Simulation summary

crystal & space group & case & theory & remark & surface energy γ [J/m2] \\
\hline
CuCdZnTe$_{3}$(001) surface & C2/m & - & r²SCAN+rVV10 & - & 0.2 \\
V$_{2}$W$_{2}$IrPt$_{3}$(114) surface & I$\bar{4}$m2 & - & r²SCAN & - & 2.6 \\
NaBa$_{3}$CaB$_{3}$N$_{6}$(10$\bar{1}$0) surface & R$\bar{3}$m & - & r²SCAN & - & 1.9 \\
Ga2SeS & R3m & (10-17) surface & r²SCAN+rVV10 & may be polar & 0.7 \\
Ni$_{8}$PdPt$_{3}$Ir$_{4}$O$_{32}$(010) surface & Pmm2 & - & r²SCAN & - & 1.1 \\
Lu$_{6}$Sc$_{5}$SiO$_{17}$N(001) surface & Cm & - & r²SCAN & may be polar & 2.0 \\
Al$_{5}$As$_{3}$Se$_{3}$(201) surface & Cm & - & r²SCAN+rVV10 & - & 0.8 \\
ordered ZrNiGe$_{0.75}$Si$_{0.25}$(310) surface & P$\bar{4}$3m & no spin & r²SCAN+rVV10 & may be polar & 2.6 \\